First-principles data

According to r2SCAN, Mo2S7SeSn2 (P3m1, #156) has a density of electronic states g(E) within roughly 0.4 eV on either side of the Fermi level of 0.157 states/eV per atom.